Calculated properties

formula & case & method & remark & result \\
\hline
reaction MoCl$_4$(g) + SiHCl$_3$(g) → Mo(SiCl$_3$)Cl$_3$(g) + HCl(g) & - & transition-state theory with Eckart tunneling on PBE0-D3(BJ)//ωB97X-D3(BJ) (ωB97X-V for some structures) & not checked against measurements & log10 of the bimolecular rate constant in cm³/(molecule·s) at 100 °C (high-pressure limit) -33.1; log10 of the bimolecular rate constant in cm³/(molecule·s) at 200 °C (high-pressure limit) -29.2; log10 of the bimolecular rate constant in cm³/(molecule·s) at 300 °C (high-pressure limit) -26.5; log10 of the bimolecular rate constant in cm³/(molecule·s) at 400 °C (high-pressure limit) -24.7 \\
metathesis reaction MoF$_6$ + SiH$_2$Cl$_2$ → MoHF$_5$ + SiHCl$_2$F in the gas phase & - & transition-state theory with Eckart tunneling on PBE0-D3(BJ)//ωB97X-D3(BJ) & not checked against measurements & log10 of the bimolecular rate constant in cm³/(molecule·s) at 100 °C (high-pressure limit) -26.5; log10 of the bimolecular rate constant in cm³/(molecule·s) at 200 °C (high-pressure limit) -24.0; log10 of the bimolecular rate constant in cm³/(molecule·s) at 300 °C (high-pressure limit) -22.4; log10 of the bimolecular rate constant in cm³/(molecule·s) at 400 °C (high-pressure limit) -21.2 \\
gas-phase oxidative addition IrCp(CO) + CH4 → IrH(CH3)Cp(CO) & - & transition-state theory with Eckart tunneling on PBE0-D3(BJ)//ωB97X-D3(BJ) & the same calculation in ωB97M-V missed its lab check on rates; needs a change of spin, so may be far slower; may be far slower at low pressure; a path in another spin may be far faster; strong spin-orbit coupling is left out & log₁₀ k$_∞$ at 100 °C (triplet PES, k$_∞$ in cm³ molec⁻¹ s⁻¹) -31.0; log₁₀ k$_∞$ at 200 °C (triplet PES, k$_∞$ in cm³ molec⁻¹ s⁻¹) -27.0; log₁₀ k$_∞$ at 300 °C (triplet PES, k$_∞$ in cm³ molec⁻¹ s⁻¹) -24.3; log₁₀ k$_∞$ at 400 °C (triplet PES, k$_∞$ in cm³ molec⁻¹ s⁻¹) -22.4 \\
gas-phase oxidative addition of NH$_3$ to Ir(Me-amd)(CO) to give IrH(Me-amd)(NH$_2$)(CO) & Me-amd: N,N'-dimethylacetamidinate & transition-state theory with Eckart tunneling on PW6B95-D3(BJ)//ωB97X-D3(BJ) & the same calculation in ωB97M-V missed its lab check on rates; overstated, as the saddle lies below the reactants; may be far slower at low pressure & log10 of the bimolecular rate constant in cm³/(molecule·s) at 100 °C (high-pressure limit) -9.3; log10 of the bimolecular rate constant in cm³/(molecule·s) at 200 °C (high-pressure limit) -9.6; log10 of the bimolecular rate constant in cm³/(molecule·s) at 300 °C (high-pressure limit) -10.2; log10 of the bimolecular rate constant in cm³/(molecule·s) at 400 °C (high-pressure limit) -10.6 \\
gas-phase proton-transfer reaction TaBr$_5$ + HI → TaBr$_4$I + HBr & - & transition-state theory with Eckart tunneling on PBE0-D3(BJ)//ωB97X-D3(BJ) & the same calculation in ωB97M-V missed its lab check on rates & log10 of the bimolecular rate constant in cm³/(molecule·s) at 100 °C (high-pressure limit) -15.1; log10 of the bimolecular rate constant in cm³/(molecule·s) at 200 °C (high-pressure limit) -14.7; log10 of the bimolecular rate constant in cm³/(molecule·s) at 300 °C (high-pressure limit) -14.4; log10 of the bimolecular rate constant in cm³/(molecule·s) at 400 °C (high-pressure limit) -14.2 \\
the gas-phase ligand exchange Pt(CH3)2(cod) + Si2H6 → PtH(CH3)(cod) + CH3SiH2SiH3 & cod: 1,5-cyclooctadiene & transition-state theory with Eckart tunneling on PW6B95-D3(BJ)//ωB97X-D3(BJ) & not checked against measurements; part of the path wasn't followed, so the barrier may be higher & log10 of the bimolecular rate constant in cm³/(molecule·s) at 100 °C (high-pressure limit) -23.5; log10 of the bimolecular rate constant in cm³/(molecule·s) at 200 °C (high-pressure limit) -21.8; log10 of the bimolecular rate constant in cm³/(molecule·s) at 300 °C (high-pressure limit) -20.7; log10 of the bimolecular rate constant in cm³/(molecule·s) at 400 °C (high-pressure limit) -19.9 \\
the gas-phase oxidative addition Ir(acac)(cod) + SiH4 → IrH(SiH3)(acac)(cod) & acac: acetylacetonate, cod: 1,5-cyclooctadiene & transition-state theory with Eckart tunneling on PBE0-D3(BJ)//ωB97X-D3(BJ) & the same calculation in ωB97M-V missed its lab check on rates; may be far slower at low pressure & log10 of the bimolecular rate constant in cm³/(molecule·s) at 100 °C (high-pressure limit) -17.2; log10 of the bimolecular rate constant in cm³/(molecule·s) at 200 °C (high-pressure limit) -16.5; log10 of the bimolecular rate constant in cm³/(molecule·s) at 300 °C (high-pressure limit) -16.0; log10 of the bimolecular rate constant in cm³/(molecule·s) at 400 °C (high-pressure limit) -15.6 \\
gas-phase oxidative addition Cu(hfac) + Si2H6 → Cu(SiH3)2(hfac) & hfac: hexafluoroacetylacetonate & transition-state theory with Eckart tunneling on r2SCAN-D4//ωB97X-D3(BJ) & the same calculation in ωB97M-V missed its lab check on rates; in ωB97M-V at 300 °C it's limited by collisions, so only an upper bound; overstated, as the saddle lies below the reactants; may be far slower at low pressure & log10 of the bimolecular rate constant in cm³/(molecule·s) at 100 °C (high-pressure limit) -9.5; log10 of the bimolecular rate constant in cm³/(molecule·s) at 200 °C (high-pressure limit) -9.5; log10 of the bimolecular rate constant in cm³/(molecule·s) at 300 °C (high-pressure limit) -9.4; log10 of the bimolecular rate constant in cm³/(molecule·s) at 400 °C (high-pressure limit) -9.4 \\
the gas-phase abstraction YCl3 + H → YCl2 + HCl & - & transition-state theory with Eckart tunneling on PW6B95-D3(BJ)//ωB97X-D3(BJ) & not checked against measurements & log10 of the bimolecular rate constant in cm³/(molecule·s) at 100 °C (high-pressure limit) -18.5; log10 of the bimolecular rate constant in cm³/(molecule·s) at 200 °C (high-pressure limit) -16.2; log10 of the bimolecular rate constant in cm³/(molecule·s) at 300 °C (high-pressure limit) -14.9; log10 of the bimolecular rate constant in cm³/(molecule·s) at 400 °C (high-pressure limit) -14.1 \\
the gas-phase oxidative addition Co(CH2CHCH2)(CO)2 + NH3 → CoH(CH2CHCH2)(NH2)(CO)2 & - & transition-state theory with Eckart tunneling on PBE0-D3(BJ)//ωB97X-D3(BJ) & the same calculation in ωB97M-V missed its lab check on rates; may be far slower at low pressure & log10 of the bimolecular rate constant in cm³/(molecule·s) at 100 °C (high-pressure limit) -35.0; log10 of the bimolecular rate constant in cm³/(molecule·s) at 200 °C (high-pressure limit) -30.4; log10 of the bimolecular rate constant in cm³/(molecule·s) at 300 °C (high-pressure limit) -27.4; log10 of the bimolecular rate constant in cm³/(molecule·s) at 400 °C (high-pressure limit) -25.3 \\
reaction CpNi(C3H5)(g) + AlH$_3$(g) → CpNiH(g) + AlH$_2$(CH$_2$CHCH$_2$)(g) & - & transition-state theory with Eckart tunneling on PW6B95-D3(BJ)//ωB97X-D3(BJ) & not checked against measurements; in ωB97M-V at 300 °C it's limited by the products' separation, so only an upper bound; part of the path wasn't followed, so the barrier may be higher; needs a change of spin, so may be far slower; overstated, as the saddle lies below the reactants & log₁₀ k$_∞$ at 100 °C (triplet PES, k$_∞$ in cm³ molec⁻¹ s⁻¹) -15.8; log₁₀ k$_∞$ at 200 °C (triplet PES, k$_∞$ in cm³ molec⁻¹ s⁻¹) -13.8; log₁₀ k$_∞$ at 300 °C (triplet PES, k$_∞$ in cm³ molec⁻¹ s⁻¹) -12.4; log₁₀ k$_∞$ at 400 °C (triplet PES, k$_∞$ in cm³ molec⁻¹ s⁻¹) -11.4 \\
gas-phase protolysis Ir(acac)3 + HCl → Ir(acac)2Cl + Hacac & Hacac: acetylacetone (enol), acac: acetylacetonate & transition-state theory with Eckart tunneling on PBE0-D3(BJ)//ωB97X-D3(BJ) & the same calculation in ωB97M-V missed its lab check on rates & log10 of the bimolecular rate constant in cm³/(molecule·s) at 100 °C (high-pressure limit) -28.9; log10 of the bimolecular rate constant in cm³/(molecule·s) at 200 °C (high-pressure limit) -25.5; log10 of the bimolecular rate constant in cm³/(molecule·s) at 300 °C (high-pressure limit) -23.3; log10 of the bimolecular rate constant in cm³/(molecule·s) at 400 °C (high-pressure limit) -21.7 \\
the gas-phase silylation WO2Cl2 + SiH4 → WO2(SiH3)Cl + HCl & - & transition-state theory with Eckart tunneling on ωB97M-V//ωB97X-D3(BJ) & not checked against measurements & log10 of the bimolecular rate constant in cm³/(molecule·s) at 100 °C (high-pressure limit) -37.4; log10 of the bimolecular rate constant in cm³/(molecule·s) at 200 °C (high-pressure limit) -32.1; log10 of the bimolecular rate constant in cm³/(molecule·s) at 300 °C (high-pressure limit) -28.7; log10 of the bimolecular rate constant in cm³/(molecule·s) at 400 °C (high-pressure limit) -26.2 \\
Ir(CO)$_4$ + H$_2$ abstraction channel of the gas-phase H + IrH(CO)$_4$ reaction & - & transition-state theory with Eckart tunneling on PW6B95-D3(BJ)//ωB97X-D3(BJ) & not checked against measurements; strong spin-orbit coupling is left out & log10 of the bimolecular rate constant in cm³/(molecule·s) at 100 °C (high-pressure limit) -10.6; log10 of the bimolecular rate constant in cm³/(molecule·s) at 200 °C (high-pressure limit) -10.5; log10 of the bimolecular rate constant in cm³/(molecule·s) at 300 °C (high-pressure limit) -10.4; log10 of the bimolecular rate constant in cm³/(molecule·s) at 400 °C (high-pressure limit) -10.3 \\
gas-phase reaction SiCl3(CH2CH2CH3) + Si(O)(OSiH3)3 → SiCl3(CH2CHCH3) + Si(OH)(OSiH3)3 & second reactant: a molecular model of a non-bridging oxygen, which is an Si-O radical; surface modeled: silica & transition-state theory with Eckart tunneling on r2SCAN-D4//ωB97X-D3(BJ) & not checked against measurements; a lower saddle may exist; overstated, as the saddle lies below the reactants & log10 of the bimolecular rate constant in cm³/(molecule·s) at 100 °C (high-pressure limit) -12.6; log10 of the bimolecular rate constant in cm³/(molecule·s) at 200 °C (high-pressure limit) -13.6; log10 of the bimolecular rate constant in cm³/(molecule·s) at 300 °C (high-pressure limit) -14.3; log10 of the bimolecular rate constant in cm³/(molecule·s) at 400 °C (high-pressure limit) -14.7 \\
the gas-phase silylation MoOCl3 + SiH4 → MoO(SiH3)Cl2 + HCl & - & transition-state theory with Eckart tunneling on ωB97M-V//ωB97X-D3(BJ) & not checked against measurements & log10 of the bimolecular rate constant in cm³/(molecule·s) at 100 °C (high-pressure limit) -29.1; log10 of the bimolecular rate constant in cm³/(molecule·s) at 200 °C (high-pressure limit) -25.8; log10 of the bimolecular rate constant in cm³/(molecule·s) at 300 °C (high-pressure limit) -23.5; log10 of the bimolecular rate constant in cm³/(molecule·s) at 400 °C (high-pressure limit) -21.9 \\
gas-phase reaction MoOF4 + Si(OCH3)(OSiH3)3 → MoO(CH3O)F3 + SiF(OSiH3)3 & second reactant: a molecular model of a methoxy group; surface modeled: silica & transition-state theory with Eckart tunneling on ωB97M-V//ωB97X-D3(BJ) & not checked against measurements; overstated, as the saddle lies below the reactants & log10 of the bimolecular rate constant in cm³/(molecule·s) at 100 °C (high-pressure limit) -17.6; log10 of the bimolecular rate constant in cm³/(molecule·s) at 200 °C (high-pressure limit) -17.5; log10 of the bimolecular rate constant in cm³/(molecule·s) at 300 °C (high-pressure limit) -17.4; log10 of the bimolecular rate constant in cm³/(molecule·s) at 400 °C (high-pressure limit) -17.2 \\
gas-phase protolysis Ru(C2H5)Cp(CO)2 + HCl → RuCpCl(CO)2 + C2H6 & - & transition-state theory with Eckart tunneling on ωB97M-V//ωB97X-D3(BJ) & this method missed its lab check on rates; one step's saddle wasn't found in DFT & log10 of the bimolecular rate constant in cm³/(molecule·s) at 100 °C (high-pressure limit) -24.3; log10 of the bimolecular rate constant in cm³/(molecule·s) at 200 °C (high-pressure limit) -22.0; log10 of the bimolecular rate constant in cm³/(molecule·s) at 300 °C (high-pressure limit) -20.5; log10 of the bimolecular rate constant in cm³/(molecule·s) at 400 °C (high-pressure limit) -19.4 \\
the gas-phase protolysis SiH2Cl2 + (CH3)3CNH2 → SiH2ClNHC(CH3)3 + HCl & - & transition-state theory with Eckart tunneling on r2SCAN-D4//ωB97X-D3(BJ) & the same calculation in ωB97M-V missed its lab check on rates & log10 of the bimolecular rate constant in cm³/(molecule·s) at 100 °C (high-pressure limit) -16.2; log10 of the bimolecular rate constant in cm³/(molecule·s) at 200 °C (high-pressure limit) -16.0; log10 of the bimolecular rate constant in cm³/(molecule·s) at 300 °C (high-pressure limit) -15.8; log10 of the bimolecular rate constant in cm³/(molecule·s) at 400 °C (high-pressure limit) -15.7 \\
gas-phase protolysis Rh(cod)Cp + HCOOH → Rh(HCOO)(cod) + CpH & cod: 1,5-cyclooctadiene & transition-state theory with Eckart tunneling on PBE0-D3(BJ)//ωB97X-D3(BJ) & the same calculation in ωB97M-V missed its lab check on rates; part of the path wasn't followed, so the barrier may be higher & log10 of the bimolecular rate constant in cm³/(molecule·s) at 100 °C (high-pressure limit) -27.9; log10 of the bimolecular rate constant in cm³/(molecule·s) at 200 °C (high-pressure limit) -25.3; log10 of the bimolecular rate constant in cm³/(molecule·s) at 300 °C (high-pressure limit) -23.5; log10 of the bimolecular rate constant in cm³/(molecule·s) at 400 °C (high-pressure limit) -22.2 \\
gas-phase ligand exchange Pt(MeCp)(CH3)3 + AlH(CH3)2 → PtH(MeCp)(CH3)2 + Al(CH3)3 & - & transition-state theory with Eckart tunneling on ωB97M-V//ωB97X-D3(BJ) & not checked against measurements & log10 of the bimolecular rate constant in cm³/(molecule·s) at 100 °C (high-pressure limit) -21.9; log10 of the bimolecular rate constant in cm³/(molecule·s) at 200 °C (high-pressure limit) -20.7; log10 of the bimolecular rate constant in cm³/(molecule·s) at 300 °C (high-pressure limit) -19.9; log10 of the bimolecular rate constant in cm³/(molecule·s) at 400 °C (high-pressure limit) -19.3 \\
bimolecular gas-phase abstraction step SiH$_3$ + WO$_2$Cl$_2$ → SiH$_3$Cl + WO$_2$Cl & - & transition-state theory with Eckart tunneling on ωB97M-V//ωB97X-D3(BJ) & not checked against measurements; overstated, as the saddle lies below the reactants; strong spin-orbit coupling is left out & log10 of the bimolecular rate constant in cm³/(molecule·s) at 100 °C (high-pressure limit) -11.3; log10 of the bimolecular rate constant in cm³/(molecule·s) at 200 °C (high-pressure limit) -11.7; log10 of the bimolecular rate constant in cm³/(molecule·s) at 300 °C (high-pressure limit) -12.0; log10 of the bimolecular rate constant in cm³/(molecule·s) at 400 °C (high-pressure limit) -12.2 \\
gas-phase silylation Nb((CH3)3CN)(N(CH3)2)3 + Si2H6 → Nb((CH3)3CN)(N(CH3)2)2(SiH3) + SiH3N(CH3)2 & - & transition-state theory with Eckart tunneling on PW6B95-D3(BJ)//ωB97X-D3(BJ) & not checked against measurements & log10 of the bimolecular rate constant in cm³/(molecule·s) at 100 °C (high-pressure limit) -21.7; log10 of the bimolecular rate constant in cm³/(molecule·s) at 200 °C (high-pressure limit) -20.5; log10 of the bimolecular rate constant in cm³/(molecule·s) at 300 °C (high-pressure limit) -19.7; log10 of the bimolecular rate constant in cm³/(molecule·s) at 400 °C (high-pressure limit) -19.0 \\
reaction MoO$_2$F$_2$(g) + Si$_2$H$_6$(g) → MoO$_2$(SiH$_3$)F(g) + SiH$_3$F(g) & - & transition-state theory with Eckart tunneling on CCSD(T)//ωB97X-D3(BJ) & not checked against measurements; its basis overbinds saddles with such heavy atoms, so the barrier is probably too low & log10 of the bimolecular rate constant in cm³/(molecule·s) at 100 °C (high-pressure limit) -32.3; log10 of the bimolecular rate constant in cm³/(molecule·s) at 200 °C (high-pressure limit) -28.5; log10 of the bimolecular rate constant in cm³/(molecule·s) at 300 °C (high-pressure limit) -26.0; log10 of the bimolecular rate constant in cm³/(molecule·s) at 400 °C (high-pressure limit) -24.3 \\
gas-phase abstraction Rh(cod)Cp + H → Rh(cyclo[CH2CH2CHCHCH2CHCHCH])Cp + H2 & cod: 1,5-cyclooctadiene & transition-state theory with Eckart tunneling on PW6B95-D3(BJ)//ωB97X-D3(BJ) & not checked against measurements & log10 of the bimolecular rate constant in cm³/(molecule·s) at 100 °C (high-pressure limit) -11.5; log10 of the bimolecular rate constant in cm³/(molecule·s) at 200 °C (high-pressure limit) -11.3; log10 of the bimolecular rate constant in cm³/(molecule·s) at 300 °C (high-pressure limit) -11.2; log10 of the bimolecular rate constant in cm³/(molecule·s) at 400 °C (high-pressure limit) -11.0 \\
gas-phase reaction SiCl3(CH2CH2CH3) + SiH3NHSiH3 → SiCl2(N(SiH3)2)(CH2CH2CH3) + HCl & second reactant: a molecular model of an imide bridge; surface modeled: silicon nitride & transition-state theory with Eckart tunneling on r2SCAN-D4//ωB97X-D3(BJ) & not checked against measurements; part of the path wasn't followed, so the barrier may be higher & log10 of the bimolecular rate constant in cm³/(molecule·s) at 100 °C (high-pressure limit) -27.3; log10 of the bimolecular rate constant in cm³/(molecule·s) at 200 °C (high-pressure limit) -25.0; log10 of the bimolecular rate constant in cm³/(molecule·s) at 300 °C (high-pressure limit) -23.5; log10 of the bimolecular rate constant in cm³/(molecule·s) at 400 °C (high-pressure limit) -22.4 \\
oxidative addition W(CO)$_5$(g) + CH$_4$(g) → WH(CH$_3$)(CO)$_5$(g) & - & transition-state theory with Eckart tunneling on CCSD(T)//ωB97X-D3(BJ) & the same calculation in ωB97M-V missed its lab check on rates; may be far slower at low pressure; its basis overbinds saddles with such heavy atoms, so the barrier is probably too low & log10 of the bimolecular rate constant in cm³/(molecule·s) at 100 °C (high-pressure limit) -21.8; log10 of the bimolecular rate constant in cm³/(molecule·s) at 200 °C (high-pressure limit) -19.7; log10 of the bimolecular rate constant in cm³/(molecule·s) at 300 °C (high-pressure limit) -18.3; log10 of the bimolecular rate constant in cm³/(molecule·s) at 400 °C (high-pressure limit) -17.3 \\
gas-phase oxidative addition Ru(Me-amd)2(CO) + H2O → RuH(Me-amd)2(OH)(CO) & Me-amd: N,N'-dimethylacetamidinate & transition-state theory with Eckart tunneling on PW6B95-D3(BJ)//ωB97X-D3(BJ) & the same calculation in ωB97M-V missed its lab check on rates; part of the path wasn't followed, so the barrier may be higher; may be far slower at low pressure & log10 of the bimolecular rate constant in cm³/(molecule·s) at 100 °C (high-pressure limit) -27.6; log10 of the bimolecular rate constant in cm³/(molecule·s) at 200 °C (high-pressure limit) -24.7; log10 of the bimolecular rate constant in cm³/(molecule·s) at 300 °C (high-pressure limit) -22.8; log10 of the bimolecular rate constant in cm³/(molecule·s) at 400 °C (high-pressure limit) -21.3 \\
gas-phase abstraction Rh(cod)Cp + OH → Rh(cyclo[CH2CH2CHCHCH2CHCHCH])Cp + H2O & cod: 1,5-cyclooctadiene & transition-state theory with Eckart tunneling on PBE0-D3(BJ)//ωB97X-D3(BJ) & not checked against measurements & log10 of the bimolecular rate constant in cm³/(molecule·s) at 100 °C (high-pressure limit) -13.7; log10 of the bimolecular rate constant in cm³/(molecule·s) at 200 °C (high-pressure limit) -13.6; log10 of the bimolecular rate constant in cm³/(molecule·s) at 300 °C (high-pressure limit) -13.5; log10 of the bimolecular rate constant in cm³/(molecule·s) at 400 °C (high-pressure limit) -13.3 \\
metathesis reaction SiCl(CH$_3$)$_3$ + AlH$_3$ → SiHCl(CH$_3$)$_2$ + AlH$_2$(CH$_3$) in the gas phase & - & transition-state theory with Eckart tunneling on CCSD(T)//ωB97X-D3(BJ) & not checked against measurements & log10 of the bimolecular rate constant in cm³/(molecule·s) at 100 °C (high-pressure limit) -28.0; log10 of the bimolecular rate constant in cm³/(molecule·s) at 200 °C (high-pressure limit) -25.0; log10 of the bimolecular rate constant in cm³/(molecule·s) at 300 °C (high-pressure limit) -23.1; log10 of the bimolecular rate constant in cm³/(molecule·s) at 400 °C (high-pressure limit) -21.7 \\
gas-phase reaction MoO2Br2 + cyclo[NHSiH2NHSiH2] → MoO2(cyclo[NSiH2NHSiH2])Br + HBr & second reactant: a molecular model of a silazane ring of two Si; surface modeled: silicon nitride & transition-state theory with Eckart tunneling on ωB97M-V//ωB97X-D3(BJ) & not checked against measurements; a structure keeps a stray imaginary mode & log10 of the bimolecular rate constant in cm³/(molecule·s) at 100 °C (high-pressure limit) -22.2; log10 of the bimolecular rate constant in cm³/(molecule·s) at 200 °C (high-pressure limit) -20.7; log10 of the bimolecular rate constant in cm³/(molecule·s) at 300 °C (high-pressure limit) -19.7; log10 of the bimolecular rate constant in cm³/(molecule·s) at 400 °C (high-pressure limit) -19.0 \\
the gas-phase reaction HfCl4 + Si(OH)(OSiH3)3 → Hf(OH)Cl3 + SiCl(OSiH3)3 & second reactant: a molecular model of a lone silanol; surface modeled: silica & transition-state theory with Eckart tunneling on ωB97M-V//ωB97X-D3(BJ) & not checked against measurements; another of the model's groups binds in the highest saddle, which may lie too low; overstated, as the saddle lies below the reactants & log10 of the bimolecular rate constant in cm³/(molecule·s) at 100 °C (high-pressure limit) -18.9; log10 of the bimolecular rate constant in cm³/(molecule·s) at 200 °C (high-pressure limit) -18.5; log10 of the bimolecular rate constant in cm³/(molecule·s) at 300 °C (high-pressure limit) -18.2; log10 of the bimolecular rate constant in cm³/(molecule·s) at 400 °C (high-pressure limit) -18.0 \\